DFT results

## I-42d CuAlTe2(001) on C2/m Ga2O3(100)
r2SCAN+rVV10 results
work of separation: 0.188 J/m²
shortest distance across: 3.25 Å
interface dipole: -0.366 eV

## I4/mmm MoSi2(001) on C2/c Ta2O5(110)
r2SCAN+rVV10 with HSE06 band edges results
remark: this method failed a lab check: a barrier's change between two metals on one substrate
electron barrier: 1.11 eV
hole barrier: 3.58 eV

## F-43m NiMnSb(110) on P3121 B2O3(10-11), fit 2
r2SCAN+rVV10 results
remark: this method failed a lab check: work of separation
work of separation: 0.291 J/m²

## SrHfO3(101) (Pnma) on top of Ca2ZnN2(001) (I4/mmm)
r2SCAN+rVV10 with HSE06 band edges results
valence offset (film less substrate): -1.95 eV
conduction offset (film less substrate): 2.19 eV

## CaZn2As2(0001) (P-3m1) with a PtS(100) (P42/mmc) overlayer
r2SCAN+rVV10 results
work of separation: 1.44 J/m²
shortest distance across: 2.33 Å
interface dipole: 0.561 eV

## V2O5(001) (P21/m) with a HoHg(100) (Pm-3m) overlayer
r2SCAN+rVV10 results
shortest distance across: 2.23 Å
interface dipole: -3.76 eV

## CaMg2Bi2(0001) (P-3m1) with a Sb(0001) (R-3m) overlayer
r2SCAN+rVV10 results
shortest distance across: 2.92 Å
interface dipole: 0.250 eV

## CaP(10-10) (P-62m) with a MnAl(201) (P4/mmm) overlayer
r2SCAN+rVV10 results
shortest distance across: 2.38 Å
interface dipole: 1.60 eV

## BaTe2(101) (I4/mcm) on top of SrSiO3(11-1) (C2/c)
r2SCAN+rVV10 with HSE06 band edges results
valence offset (film less substrate): 3.65 eV
conduction offset (film less substrate): -1.73 eV

## F-43m ZnSe(110) on I41/amd TiO2(112)
r2SCAN+rVV10 results
work of separation: 0.164 J/m²
shortest distance across: 2.18 Å
interface dipole: 0.298 eV

## CaCN2(01-12) (R-3m) on top of LiCl(100) (Fm-3m)
r2SCAN+rVV10 with HSE06 band edges results
valence offset (film less substrate): 1.60 eV
conduction offset (film less substrate): -1.44 eV

## GaSb/CdSe heterojunction grown on GaSb(110)
HSE06+SOC results
hole barrier from the first layer into the second: 1.47 eV
calculated first layer's gap: 0.593 eV
calculated second layer's gap: 1.39 eV

## AlNbO4(001) (C2/m) on top of InGaAs2(001) (P-4m2) [zincblende (100)]
r2SCAN+rVV10 with HSE06 band edges results
valence offset (film less substrate): -4.54 eV
conduction offset (film less substrate): 0.0127 eV

## SrSnO3(010) (Pnma) on top of BiOI(001) (P4/nmm)
r2SCAN+rVV10 with HSE06 band edges results
valence offset (film less substrate): 0.787 eV
conduction offset (film less substrate): 2.35 eV

## YSi2(11-20) (P6/mmm) with an YNi2(110) (Fd-3m) overlayer
r2SCAN+rVV10 results
work of separation: 2.94 J/m²
shortest distance across: 2.13 Å
contact potential: 0.302 eV

## SrTiN2(001) (P4/nmm) with a CaS(100) (Fm-3m) overlayer
r2SCAN+rVV10 results
work of separation: 1.35 J/m²
shortest distance across: 2.68 Å
interface dipole: 2.05 eV

## Fm-3m Cu(100) on Pnnm RuAs2(101)
r2SCAN+rVV10 results
remark: this method failed a lab check: work of separation
work of separation: 2.70 J/m²

## Rh3Al on amorphous ZrO2
r2SCAN meta-GGA results
remark: a learned potential made the glass; this method failed a lab check: effective work function on HfO₂
effective work function: 4.43 eV

## Zn(0001) on an Al2O3(0001) (corundum type) substrate
r2SCAN+rVV10 results
remark: this method failed a lab check: a work of adhesion's change between two substrates
work of separation: 0.740 J/m²
work of adhesion (at most twice the metal's surface energy): 0.741 J/m²
contact angle: 73.5 degrees

## MgSc2S4(100) (Fd-3m) with a HoRh(100) (Pm-3m) overlayer
r2SCAN+rVV10 results
shortest distance across: 2.32 Å
interface dipole: -1.55 eV

## AlInN2(010) (Pmc21) [wurtzite (10-10)] with a K3P(0001) (P63/mmc) overlayer, coincidence cell 2
r2SCAN+rVV10 results
work of separation: 1.01 J/m²
shortest distance across: 2.62 Å
interface dipole: -2.11 eV

## ZrO2(100) (Pca21) on top of ZnAl2S4(100) (Fd-3m)
r2SCAN+rVV10 with HSE06 band edges results
valence offset (film less substrate): -2.06 eV
conduction offset (film less substrate): 0.0335 eV

## Pm-3m NiAl(110) on Pm-3m SrTiO3(110)
r2SCAN+rVV10 results
shortest distance across: 1.81 Å
interface dipole: 0.832 eV

## Lu2Si2O7(110) (C2/m) with a HfN(100) (Fm-3m) overlayer, coincidence cell 2
r2SCAN+rVV10 with HSE06 band edges results
remark: this method failed a lab check: a barrier's change between two metals on one substrate
electron barrier: 1.30 eV
hole barrier: 5.43 eV